Calculated properties

According to HSE03, Fe9Al2In10 in C2 (remark: doubtful: it includes the strain energy of another functional's geometry) has an energy of mixing ΔE_mix (reference states: Fe3Al4 and Fe3In4, both in space group C2/m) of 20.57 meV atom⁻¹.